Relaxed structures from a DFT study of these cases:
- an O vacancy with 2 N in place of 2 O beside it near the interface of Al2O3 on Si(001)
- an O vacancy near the interface of Al2O3 on Si(001)

They can include metastable forms and reference structures, such as a clean host or a free molecule. Learned potentials proposed many of the starting structures, and made any amorphous part.

A periodic cell (Al54H4N2O90Si104, charge -2), relaxed in HSE06:
254
Lattice="10.8885 0 0 0 10.8885 0 0.0498 0.3116 31.9149" pbc="T T T"
O 1.388 4.187 0.101
O 3.996 7.086 0.12
Si 8.372 2.576 0.535
Si 0.206 5.275 0.54
Si 6.003 10.434 0.517
Si 10.688 0.46 0.629
Si 5.076 5.927 0.551
Si 2.524 3.161 0.729
Si 3.004 8.251 0.712
Si 7.707 8.752 0.673
Si 6.85 1.351 1.837
Si 1.351 6.95 1.807
Si 9.522 4.163 1.886
Si 6.759 6.975 1.87
Si 9.487 9.705 1.858
Si 1.39 1.53 1.979
Si 4.071 4.336 1.986
Si 4.28 9.675 1.993
Si 5.477 2.83 3.149
Si 2.802 0.135 3.237
Si 8.155 5.578 3.173
Si 10.883 8.305 3.163
Si 8.185 0.133 3.329
Si 10.848 2.845 3.326
Si 2.667 5.648 3.312
Si 5.493 8.27 3.384
Si 6.805 4.205 4.549
Si 1.372 9.657 4.549
Si 4.11 1.53 4.591
Si 1.335 4.238 4.64
Si 9.511 6.953 4.554
Si 9.518 1.491 4.685
Si 4.056 6.951 4.675
Si 6.846 9.647 4.694
Si 5.436 5.548 5.947
Si 0.021 0.109 5.958
Si 5.443 0.153 5.976
Si 2.718 2.862 5.958
Si 8.135 2.873 5.978
Si 10.855 5.602 5.964
Si 2.692 8.321 5.981
Si 8.194 8.274 6.003
Si 1.357 1.486 7.321
Si 4.071 4.214 7.318
Si 9.5 4.231 7.326
Si 6.79 6.913 7.324
Si 1.337 6.952 7.336
Si 4.061 9.678 7.324
Si 9.552 9.653 7.335
Si 6.786 1.51 7.353
Si 2.698 0.124 8.691
Si 8.17 0.126 8.675
Si 10.856 2.843 8.669
Si 5.406 2.868 8.695
Si 2.71 5.573 8.671
Si 8.142 5.569 8.696
Si 5.421 8.296 8.667
Si 10.881 8.305 8.708
Si 4.044 1.492 10.032
Si 1.328 4.211 10.015
Si 4.066 6.934 10.042
Si 9.496 6.952 10.036
Si 6.799 9.651 10.026
Si 9.501 1.485 10.066
Si 6.775 4.217 10.055
Si 1.34 9.66 10.076
Si 10.85 0.115 11.445
Si 5.446 0.155 11.352
Si 2.651 2.824 11.375
Si 8.095 2.828 11.414
Si 5.46 5.614 11.417
Si 10.851 5.58 11.361
Si 2.693 8.271 11.409
Si 8.137 8.286 11.414
Si 4.073 4.179 12.642
Si 9.448 4.252 12.693
Si 4.111 9.661 12.665
Si 1.295 1.5 12.804
Si 6.747 1.467 12.819
Si 1.295 6.912 12.764
Si 9.462 9.638 12.806
Si 6.819 6.958 12.851
Si 2.716 5.484 13.979
Si 2.768 10.98 14.023
Si 5.338 2.872 14.111
Si 10.701 2.89 14.075
Si 5.478 8.435 14.122
Si 8.172 5.527 14.207
Si 10.791 8.236 14.163
Si 8.089 10.974 14.203
Si 4.073 6.936 15.206
Si 1.338 4.134 15.332
Si 1.347 9.671 15.335
Si 4.026 1.46 15.479
Si 9.344 1.566 15.528
Si 6.739 4.149 15.526
Si 9.5 6.868 15.674
Si 6.723 9.752 15.726
Si 0.348 0.564 16.456
Si 2.588 8.095 16.549
Si 2.085 2.254 16.566
Si 5.578 5.862 16.626
Si 0.444 5.732 16.781
Si 5.652 0.682 17.027
Si 7.55 2.416 16.976
Si 7.864 8.05 16.991
O 1.476 6.985 17.074
O 6.664 6.933 17.292
H 4.771 5.319 17.739
O 3.514 8.646 17.745
H 10.862 10.973 17.797
O 2.22 2.536 18.144
O 0.424 4.993 18.255
O 8.501 8.533 18.385
O 8.023 3.038 18.462
N 5.007 0.482 18.587
Al 1.157 3.474 19.221
O 1.643 10.197 19.308
N 8.225 0.421 19.406
O 10.888 2.03 19.434
Al 3.685 8.249 19.407
Al 3.364 11.004 19.445
Al 9.091 1.995 19.612
O 2.589 4.669 19.567
Al 1.216 5.921 19.748
Al 6.452 0.71 19.803
O 7.859 5.691 19.803
Al 8.734 9.616 19.775
O 5.516 4.827 19.899
O 2.226 7.419 19.868
O 5.282 7.79 19.967
O 10.747 7.111 20.081
Al 7.199 3.876 20.213
Al 6.285 6.391 20.16
Al 0.822 0.634 20.264
Al 0.941 8.685 20.273
O 6.279 2.314 20.515
O 3.834 9.662 20.474
O 10.36 9.777 20.526
O 2.56 1.211 20.602
Al 3.961 4.404 20.587
Al 9.117 6.663 20.588
O 0.496 4.471 20.671
O 8.787 3.17 20.924
O 8.29 8.223 21.023
O 6.294 10.44 21.14
Al 5.196 9.054 21.452
O 4.094 3.066 21.699
O 0.17 0.811 21.889
O 6.222 6.613 21.915
O 3.481 5.454 22.035
O 1.348 9.095 21.982
O 6.874 4.129 22.116
Al 10.484 4.545 22.145
O 9.168 5.746 22.121
Al 3.149 1.565 22.252
Al 5.762 2.607 22.288
Al 10.73 10.01 22.46
O 3.878 8.127 22.558
Al 4.644 6.577 22.721
O 1.835 2.739 22.809
Al 8.332 3.113 22.757
Al 8.392 8.389 22.799
O 4.849 1.044 22.907
O 7.339 1.684 22.948
Al 6.641 10.911 22.886
Al 2.326 4.444 22.973
O 0.857 5.494 23.087
Al 7.223 5.627 23.133
O 5.942 9.192 23.131
O 10.099 3.099 23.169
O 10.14 8.315 23.157
O 8.308 10.128 23.185
Al 2.568 9.117 23.257
O 2.389 11.027 23.349
Al 0.406 1.742 23.442
Al 0.27 7.027 23.901
O 7.798 7.184 23.934
O 5.531 3.111 24.106
O 5.454 5.868 24.111
O 10.583 10.954 24.107
O 8.133 4.427 24.216
O 1.683 7.972 24.444
O 3.078 4.271 24.557
Al 5.261 9.43 24.734
Al 5.231 1.553 24.827
Al 4.828 4.46 24.842
Al 9.022 10.55 24.773
O 6.154 10.947 24.878
O 3.512 9.548 25.005
Al 2.331 0.396 25.106
O 1.16 1.93 25.235
O 10.432 6.214 25.327
O 3.581 1.608 25.47
Al 9.019 5.133 25.521
Al 7.546 7.687 25.598
O 8.593 9.103 25.725
Al 2.432 3.077 25.763
O 5.905 8.276 25.866
Al 2.269 8.465 26.093
O 8.678 0.664 26.205
O 7.866 6.147 26.424
O 1.546 10.234 26.36
O 5.905 2.102 26.512
O 4.639 4.473 26.597
O 1.923 4.855 26.722
O 9.973 4.253 26.759
O 3.63 7.424 26.836
Al 0.346 5.815 26.965
Al 7.358 1.382 27.07
Al 3.473 5.726 27.129
O 1.004 7.566 27.123
Al 8.329 9.789 27.395
O 2.899 2.81 27.61
Al 5.339 8.084 27.576
Al 0.5 10.889 27.626
Al 4.859 2.912 27.669
Al 9.726 2.967 27.89
O 7.46 8.329 27.908
O 10.069 9.742 27.913
O 8.026 2.65 28.098
O 10.729 1.547 28.228
Al 7.777 6.608 28.167
O 7.118 10.934 28.186
O 5.83 6.538 28.359
O 9.668 6.812 28.368
Al 10.795 8.152 28.394
O 4.79 9.409 28.489
Al 2.007 4.181 28.654
O 0.625 5.23 28.724
O 4.541 1.363 28.785
Al 2.817 1.525 28.879
O 3.431 5.237 28.88
O 1.86 10.948 28.883
O 5.733 3.772 28.985
Al 5.564 10.78 29.134
O 8.108 5.244 29.28
Al 5.115 5.372 29.445
Al 7.436 3.638 29.482
O 9.961 3.475 29.609
Al 9.942 5.387 29.585
O 1.754 2.71 29.758
O 0.605 8.585 29.865
Al 0.089 2.081 30.041
Al 1.426 9.963 30.326
O 5.773 10.941 30.861
O 0.425 0.483 30.978
O 7.588 3.184 31.127
O 5.551 5.558 31.084
O 10.297 5.995 31.167
H 8.155 8.673 31.205
O 2.582 9.629 31.519
H 3.356 2.823 31.562
O 9.775 1.99 31.899

A periodic cell (Al54H4O93Si104), relaxed in r2SCAN:
255
Lattice="10.8885 0 0 0 10.8885 0 0.0498 0.3116 31.9149" pbc="T T T"
O 1.427 4.222 0.062
O 4.025 7.09 0.112
Si 0.235 5.297 0.539
Si 5.104 5.927 0.543
Si 6.008 10.42 0.506
Si 8.389 2.58 0.562
Si 7.731 8.749 0.649
Si 10.702 0.438 0.667
Si 2.553 3.178 0.705
Si 3.037 8.255 0.719
Si 6.865 1.338 1.837
Si 1.378 6.962 1.813
Si 9.559 4.17 1.887
Si 6.792 6.973 1.858
Si 9.491 9.695 1.873
Si 1.422 1.54 1.965
Si 4.095 4.339 1.981
Si 4.305 9.676 2.006
Si 5.5 2.833 3.147
Si 2.825 0.144 3.237
Si 8.185 5.581 3.171
Si 0.018 8.308 3.172
Si 8.194 0.128 3.342
Si 10.88 2.847 3.325
Si 2.694 5.653 3.313
Si 5.523 8.264 3.384
Si 6.831 4.209 4.547
Si 4.134 1.535 4.593
Si 1.362 4.243 4.642
Si 9.535 6.954 4.561
Si 1.394 9.668 4.553
Si 9.543 1.495 4.681
Si 4.082 6.954 4.678
Si 6.862 9.642 4.706
Si 0.042 0.117 5.964
Si 5.46 0.153 5.983
Si 2.743 2.867 5.962
Si 8.163 2.879 5.978
Si 5.462 5.552 5.951
Si 10.88 5.604 5.969
Si 2.717 8.329 5.982
Si 8.217 8.276 6.012
Si 1.38 1.495 7.328
Si 6.811 1.513 7.349
Si 4.095 4.219 7.322
Si 9.525 4.237 7.336
Si 6.813 6.917 7.334
Si 1.362 6.959 7.337
Si 4.079 9.682 7.337
Si 9.573 9.66 7.339
Si 2.715 0.132 8.705
Si 8.19 0.134 8.68
Si 5.434 2.872 8.693
Si 10.883 2.852 8.682
Si 2.734 5.58 8.675
Si 8.167 5.576 8.708
Si 0.013 8.31 8.708
Si 5.442 8.3 8.679
Si 4.074 1.504 10.035
Si 1.355 4.226 10.03
Si 9.523 6.962 10.049
Si 6.823 9.658 10.035
Si 9.519 1.495 10.072
Si 6.797 4.22 10.059
Si 4.086 6.935 10.053
Si 1.348 9.666 10.083
Si 5.47 0.165 11.36
Si 2.692 2.842 11.382
Si 8.123 2.845 11.425
Si 5.48 5.607 11.427
Si 10.879 5.597 11.382
Si 2.7 8.273 11.409
Si 8.161 8.297 11.428
Si 10.853 0.12 11.454
Si 4.098 4.192 12.684
Si 9.469 4.273 12.713
Si 4.118 9.665 12.651
Si 1.319 1.514 12.778
Si 6.778 1.479 12.825
Si 1.32 6.927 12.794
Si 6.846 6.951 12.849
Si 9.471 9.645 12.84
Si 2.742 5.505 14.023
Si 2.757 10.972 13.996
Si 5.393 2.879 14.138
Si 10.762 2.917 14.058
Si 5.457 8.399 14.085
Si 8.213 5.563 14.241
Si 10.811 8.253 14.198
Si 8.09 10.995 14.239
Si 4.092 6.953 15.268
Si 3.974 1.493 15.428
Si 1.351 4.168 15.366
Si 1.366 9.692 15.364
Si 9.453 1.565 15.503
Si 6.758 4.203 15.558
Si 9.53 6.904 15.735
Si 6.693 9.669 15.681
Si 0.406 0.577 16.524
Si 2.115 2.301 16.6
Si 2.602 8.138 16.592
Si 5.604 5.899 16.695
Si 0.478 5.763 16.833
Si 5.428 0.446 16.921
Si 7.873 2.636 16.957
Si 7.882 8.094 17.029
O 1.511 7.02 17.153
O 6.721 6.941 17.369
O 6.727 1.442 17.486
H 4.781 5.364 17.8
O 3.485 8.74 17.823
H 10.868 10.99 17.853
O 2.398 2.596 18.157
O 0.491 5.004 18.301
O 8.387 3.183 18.421
O 8.458 8.76 18.373
O 4.824 0.346 18.484
Al 1.334 3.533 19.231
O 8.578 0.654 19.383
Al 6.741 0.901 19.373
O 0.2 2.096 19.444
Al 3.705 8.155 19.433
O 1.621 10.15 19.404
Al 3.331 10.851 19.483
Al 9.353 2.211 19.627
O 2.686 4.754 19.575
O 7.94 5.689 19.842
Al 1.244 5.942 19.804
O 5.371 7.731 19.806
O 5.598 4.809 19.89
Al 8.578 9.707 19.871
O 2.237 7.435 19.971
O 10.751 7.113 20.122
Al 6.353 6.362 20.168
O 6.792 10.227 20.232
Al 0.914 0.686 20.307
O 6.452 2.321 20.308
Al 7.306 3.941 20.258
Al 0.875 8.679 20.337
O 4.002 9.584 20.488
O 2.652 1.18 20.552
Al 4.039 4.459 20.617
O 10.241 9.743 20.598
O 0.595 4.478 20.711
Al 9.143 6.683 20.694
O 8.907 3.243 20.97
O 8.195 8.176 21.042
Al 5.65 9.139 20.972
O 4.204 3.07 21.643
O 0.188 0.813 21.88
O 6.174 6.574 21.914
O 1.355 9.118 22.024
O 6.901 4.074 22.109
O 3.495 5.502 22.051
Al 3.274 1.543 22.186
Al 5.842 2.501 22.156
Al 10.517 4.529 22.158
O 9.185 5.716 22.184
O 5.045 0.84 22.293
Al 10.67 10 22.459
O 1.904 2.74 22.701
O 6.146 9.23 22.678
Al 8.386 3.119 22.825
Al 4.661 6.565 22.834
Al 8.223 8.447 22.829
O 7.405 1.673 22.858
Al 2.315 4.462 22.969
Al 6.627 10.976 22.996
O 0.858 5.52 23.103
O 10.036 8.314 23.106
O 10.156 3.09 23.203
Al 7.201 5.594 23.169
O 3.987 8.138 23.211
O 8.311 10.201 23.24
Al 0.5 1.752 23.432
Al 2.486 9.15 23.385
O 2.516 11.106 23.369
Al 0.169 7.042 23.903
O 7.724 7.18 23.95
O 5.434 2.819 24.072
O 5.514 5.669 24.095
O 10.662 10.927 24.1
O 8.109 4.362 24.238
Al 5.022 9.186 24.404
O 3.091 4.21 24.52
O 1.523 8.037 24.496
O 5.862 10.807 24.653
Al 4.837 4.269 24.8
Al 9.123 10.517 24.807
Al 5.212 1.456 25.13
O 3.374 9.621 25.123
Al 2.322 0.393 25.183
O 1.189 1.966 25.189
O 10.373 6.193 25.32
Al 8.986 5.091 25.55
O 3.563 1.596 25.661
Al 7.504 7.688 25.651
O 5.807 8.232 25.663
O 8.638 9.068 25.701
Al 2.396 3.128 25.829
Al 2.163 8.487 26.142
O 8.61 0.628 26.192
O 7.817 6.09 26.419
O 1.416 10.272 26.411
O 5.952 2.021 26.631
O 4.598 4.349 26.566
O 1.905 4.86 26.637
O 9.963 4.233 26.774
O 3.565 7.385 26.773
Al 0.358 5.79 26.918
Al 3.462 5.677 27.092
O 0.924 7.553 27.146
Al 7.434 1.373 27.223
Al 5.251 8.075 27.422
Al 8.3 9.754 27.372
O 2.807 2.841 27.708
Al 4.802 2.863 27.731
O 7.342 8.28 27.674
Al 0.437 10.891 27.734
Al 9.737 3.022 27.989
O 9.997 9.733 27.98
O 8.036 2.674 28.189
Al 7.697 6.583 28.153
O 10.666 1.554 28.319
O 5.751 6.53 28.287
O 7.131 10.883 28.25
Al 10.742 8.14 28.443
O 4.761 9.405 28.375
O 9.54 6.878 28.465
O 0.576 5.251 28.692
O 4.486 1.339 28.803
Al 1.957 4.188 28.789
O 3.387 5.249 28.866
O 1.832 10.938 28.927
Al 2.755 1.529 28.958
O 5.676 3.77 29.006
Al 5.514 10.736 29.126
O 8.041 5.247 29.299
Al 5.069 5.396 29.436
Al 7.366 3.658 29.544
Al 9.888 5.437 29.617
O 9.96 3.538 29.687
O 1.694 2.706 29.862
O 0.62 8.558 29.884
Al 10.902 2.097 30.171
Al 1.424 9.94 30.368
O 5.727 10.893 30.85
O 0.414 0.439 31.017
O 5.569 5.572 31.058
O 7.571 3.179 31.168
O 10.307 6.041 31.182
H 8.186 8.675 31.178
H 3.416 2.855 31.547
O 2.628 9.633 31.517
O 9.805 1.993 31.886
